DFT results

[DFT-PBEsol] Ru [#194], atomic Br_ads on the (0001) face, unreconstructed, with the B step (close-packed, with a triangular microfacet), on the vicinal (01-19) surface with terraces 10.5 Å wide on average, between A and B steps in turn, one Br per 8.1 Å of step, with Br at the step, bonded to 1 Ru of the step's edge and 1 Ru of the terrace (remark: not checked against measurements; on a coarse k-mesh; may be a saddle): relative energy ΔE with respect to the preferred site at the step = 0.58 eV
[DFT-PBEsol] Ir [Fm-3m], adsorbed atomic C on the (111) surface, unreconstructed, with the B step (close-packed, with a triangular microfacet), on the vicinal (332) surface with terraces 12.5 Å wide, one C per 8.1 Å of step, with C at the step, in an fcc hollow, bonded to 2 Ir of the step's edge and 1 Ir of the terrace (remark: not checked against measurements; on a coarse k-mesh; may be a saddle): relative energy ΔE with respect to the preferred site at the step = 0.26 eV
[DFT-PBEsol] Al [#225], atomic H_ads on the (111) face, unreconstructed, B step (close-packed, triangular microfacet), vicinal (332), terrace width 13.1 Å, 1 H per 8.5 Å of step, H in a step fcc hollow bonded to 1 terrace and 2 step-edge Al (remark: not checked against measurements; on a coarse k-mesh; may be a saddle): relative energy ΔE with respect to the preferred site at the step = 0.32 eV